- VSe [P63/mmc], -0.8% biaxial strain in the (0001) plane: HSE06 (remark: not the ground state) lowest zone-centre optic mode frequency (negative when imaginary) 159.1 cm⁻¹
- Hg<sub>3</sub>Zn<sub>2</sub>Se<sub>2</sub>Te<sub>3</sub> [Imm2]: HSE12s computed band gap 0.42 eV
- GaAl<sub>4</sub>AsSb<sub>4</sub> [R3m], -1.5% biaxial strain in the (0001) plane: PBEsol (0001) out-of-plane strain 0.855 %
- beta-disodium disulfide [P6<sub>3</sub>/mmc], +2% biaxial strain in the (0001) plane: GLLB-SC computed band gap 2.98 eV